First-principles data

dibarium ferrite (P4/mmm, #123) by r²SCAN (remark: not the ground state) -> volumetric mass density 6.035 g cm⁻³, mean nearest-neighbor separation 2.146 Å, lattice parameter a 3.964 Å, cell length c 8.165 Å, ⟨d⟩ from the Fe site to its 5 NNs 1.986 Å
CdGa₂GeAs₄ (I-42m, #121) by r2SCAN-L -> volume per atom 24.3 A^3/atom
ordered BBr₁.₅I₁.₅ (P-6, #174), pressure: 3 GPa by DD-RSH-CAM -> calculated band-gap energy 4.00 eV
Pt2AuAl (P4/mmm) by EAM (force field) (remark: doubtful: it relaxed to a cell whose proportions differ from the given one's by over 8%) -> B_0 206 GPa
silane (I-43m, #217), (111)-plane biaxial strain: -0.8% by optPBE-vdW -> volume per atom 13.9 A^3/atom
BAlPSb (P-4m2, #115) by PET-OMAD-S (machine-learned potential) -> volume per atom 18.9 A^3/atom
PdCoNiAuIn₆ (Pm, #6), (001)-plane biaxial strain: +3% by TM -> calculated band-gap energy 0.00 eV
cubic double perovskite strontium aluminum niobate, (111)-plane biaxial strain: +2.25% by GGA-PBEsol (remark: doubtful: the result may have an error that comes from the set-up or the analysis) -> electron effective mass 0.87 mₑ
C₈H₇BrO₂ (P-1, #2), +2% (001) biaxial strain, out-of-plane dimension fixed by rVV10 -> strain-induced change in total energy 0.576 meV/atom, half-trace of the in-plane stress tensor (compression negative) 0.446 GPa
InCuSn₈ (C222, #21) by GGA-PBEsol -> N(E) within ~0.2 eV of E_F 0.485 states/eV per atom
Co5WSi4 (P4/mmm) by PET-OMat-S (machine-learned potential) (remark: without LO-TO splitting) -> ω_max(Γ) 359 cm⁻¹
BaZnCd₆ (P4/mmm, #123), (110)-plane biaxial strain: +2% by HSE -> N(E) within ~0.2 eV of E_F 0.446 states/eV per atom, strain-induced change in total energy 4.880 meV/atom, half-trace of the in-plane stress tensor (compression negative) 1.415 GPa